the aqueous [Ni(C2O4)2(H2O)2]²⁻ ion (octahedral, triplet, ligand bound by 4 carboxyl O; ligand, in any protonation state: oxalate) was studied in B3LYP-D4/C-PCM with no outer waters, where its shortest Ni–O(carboxyl) bond length equals 2.040 Å, its maximum bond length d(Ni–O) to the ligand's carboxyl oxygen equals 2.059 Å and its r(Ni–O_water) equals 2.143 Å.